Computed values

r2SCAN+rVV10 predicts that monoclinic BiTe2(201) surface [C2/m, no. 12] (Te-terminated, with Te and 2 Te beneath, from the bulk band edges) has an ionization potential of 5.36 eV.
hybrid DFT (HSE06) predicts that a disordered solid solution of In0.511Ga0.489Sb [F-43m, no. 216] has a calculated band gap with spin-orbit coupling of 0.28 eV and a calculated gap bowing of 0.46 eV.
DD-RSH-CAM gives the sulfur vacancy in monoclinic Ag2Al2TeS3 [C2, no. 5] (Wyckoff position 4c at (0.25, 0.29, 0.7)) a transition level above valence band (+2/0) of 1.23 eV, a transition level below conduction band (+2/0) of 1.88 eV, a transition level above valence band (0/-1) of 2.60 eV and a transition level below conduction band (0/-1) of 0.51 eV.
r2SCAN+rVV10 with HSE06 band edges predicts that a cadmium self-interstitial in monoclinic ordered Cd0.5Zn0.5Se [Cm, no. 8] (at the allowed chemical potentials that minimize its formation energy) (remark: further charges may be stable) has a formation energy with Fermi level in mid gap of 1.30 eV.
DFT (r2SCAN) predicts that the neutral erbium vacancy in tetragonal ErSF [P4/nmm, no. 129] (erbium-rich environment) has a unrelaxed formation energy of 11.14 eV.
r2SCAN with HSE06 band edges predicts that Be on B's site in Ag2B2SeS3 [C2] has a transition level above valence band (0/-1) of 0.18 eV and a transition level below conduction band (0/-1) of 2.56 eV.
r2SCAN+rVV10 predicts that the neutral scandium vacancy in orthorhombic scandium oxide bromide (ScOBr) [Pmmn, no. 59] (scandium-rich environment) has a unrelaxed formation energy of 13.83 eV.
DFT (r2SCAN) predicts that the (110) facet of tetragonal terbium chromate(V) (TbCrO4) [I41/amd, no. 141] (terminated by 2 O, with TbCr, pattern: 1 of 2 that end so beneath) has a surface energy of 0.81 J/m².
DFT (r2SCAN) gives monoclinic Nb2Cr2C3(001) surface [C2/m, no. 12] (Cr-terminated, with C beneath) an outer atoms move out from slab middle (Cr) of 0.01 Å.
DFT (r2SCAN) predicts that Ge on Si's site next to interstitial N in diamond cubic Si [Fd-3m] has a binding energy (positive if they attract) (Ge_Si(0) + N_i(+1) → Ge_Si–N_i(+1)) of 0.10 eV, a binding energy (positive if they attract) (Ge_Si(0) + N_i(0) → Ge_Si–N_i(0)) of 0.08 eV and a binding energy (positive if they attract) (Ge_Si(0) + N_i(-1) → Ge_Si–N_i(-1)) of 0.02 eV.
DD-RSH-CAM predicts that a tin-for-arsenic substitution in orthorhombic Sr3As4 [Fdd2, no. 43] (16b (0.09, 0.5, 0.0)) has a transition level above valence band (+1/0) of 0.16 eV, a transition level below conduction band (+1/0) of 1.04 eV, a transition level above valence band (0/-1) of 0.68 eV and a transition level below conduction band (0/-1) of 0.52 eV.
r2SCAN with HSE06 band edges gives a nitrogen-for-oxygen substitution in trigonal AlSiO3 [P-31m, no. 162] a unpaired electrons (charge 0) of 1 and a unpaired electrons (charge -1) of 0.00.
DFT (r2SCAN) gives cubic Zn4B6O13(110) surface [I-43m, no. 217] (terminated by half a layer of B, with 2 O beneath) an outer atoms move out from slab middle (B) of -0.43 Å.
r2SCAN with HSE06 band edges predicts that a silver self-interstitial in orthorhombic silver metasilicate (Ag2SiO3) [P212121, no. 19] (at the chemical potentials of the host's decomposition phases) has a formation energy with Fermi level in mid gap of 1.29 eV.
r2SCAN with HSE06 band edges predicts that C on O's site in W2O3(PO4)2 [Pnma] (site 4c at 0.33 0.25 0.52) has a unpaired electrons (charge +2) of 0.00, a unpaired electrons (charge +1) of 1 and a unpaired electrons (charge 0) of 0.00.
DFT (r2SCAN) predicts that cubic Ti7SiN8(311) surface [Fm-3m, no. 225] (terminated by half a layer of Ti, with N beneath) has a work function of 2.86 eV.
hybrid DFT (HSE06) predicts that Mo on V's site in BaV2TeO8 [P21/c] (site 4e at 0.49 0.16 0.41) has a transition level above valence band (+1/0) of 2.27 eV, a transition level below conduction band (+1/0) of 1.61 eV, a transition level above valence band (0/-1) of 3.57 eV and a transition level below conduction band (0/-1) of 0.31 eV.
hybrid DFT (HSE06) predicts that a disordered solid solution of CuAlSe1.786S0.214 [I-42d, no. 122] has a calculated band gap with spin-orbit coupling of 2.34 eV and a calculated gap bowing of 0.17 eV.
DFT (r2SCAN) predicts that the (0001) facet of trigonal silver cobalticyanide (Ag3Co(CN)6) [P-31m, no. 162] (terminated by half a layer of Ag, with 3 N beneath) has a filled surface states above valence top of 0.15 eV and a tensile surface stress averaged over directions of -0.6 N/m.
hybrid DFT (HSE06) gives trigonal SrMgCoF6(10-11) surface [P-31c, no. 163] (F-terminated, with F and Mg beneath, from the bulk band edges) an ionization potential of 6.98 eV.
DFT (r2SCAN) gives the (110) surface of L12 Pt3Zn [Pm-3m] (ending in PtZn over 2 Pt and, on the other side, ending in 2 Pt over PtZn) a mean surface energy of 1.88 J/m² and a mean tensile surface stress averaged over directions of 1.4 N/m.
DFT (r2SCAN) predicts that cubic Mg6SnO8(100) surface [Fm-3m, no. 225] (O-terminated, with Mg4O2 beneath, from the bulk band edges) has an ionization potential of 5.87 eV.
hybrid DFT (HSE06) predicts that the sulfur-gallium pair (S_As–Ga_As) in gallium monoarsenide (GaAs) (remark: shallow levels aren't counted) has a highest stable charge of 1 e and a lowest stable charge of -1 e.
DFT (r2SCAN) gives monoclinic Bi14Mo5O36(100) surface [C2, no. 5] (BiO-terminated, with O beneath, from the bulk band edges) an ionization potential of 6.28 eV.
DFT (r2SCAN) predicts that full-Heusler Co2ZrSn(110) surface (Co2ZrSn-terminated, with Co2ZrSn beneath) has a surface energy of 1.95 J/m².
hybrid DFT (HSE06) predicts that an aluminum-for-beryllium substitution in tetragonal Be2SnSiAs4 [I-4, no. 82] (Wyckoff position 2c at (0, 0.5, 0.25)) has a transition level above valence band (+1/0) of 1.29 eV and a transition level below conduction band (+1/0) of 0.03 eV.
DFT (r2SCAN) gives Hf_i migration in zinc monoxide (ZnO) (charge state +4) (remark: this method missed its lab check) a migration barrier (within the (0 0 1) plane) of 1.87 eV.
DFT (r2SCAN) predicts that orthorhombic YBO2Te(120) surface [Cmc21, no. 36] (terminated by Te (out of YTe), with O, B, Y (out of YTe) and O beneath) has an outer atoms move out from slab middle (Te) of -0.06 Å.
DFT (r2SCAN) gives hexagonal Al5C3N(0001) surface [P63/mmc, no. 194] (Al-terminated, with C beneath, from the bulk band edges) an electron affinity of 2.46 eV.
r2SCAN+rVV10 predicts that orthorhombic Ba2MnS3(001) surface [Pnma, no. 62] (Ba-terminated, with S beneath, from the bulk band edges) has an electron affinity of 1.90 eV.
r2SCAN+rVV10 with HSE06 band edges predicts that Cr on Sn's site in Ag2SnSe3 [Imm2] (in the growth that favours it most) has a formation energy with Fermi level at valence band top (charge +1) of 1.74 eV, a formation energy with Fermi level at valence band top (charge 0) of 1.32 eV and a formation energy with Fermi level at valence band top (charge -1) of 1.67 eV.
DFT (r2SCAN) predicts that the (001) surface of Na2CuP2O7 [C2/c] (ending in half a plane of CuO2 over O) has a surface energy of 0.61 J/m².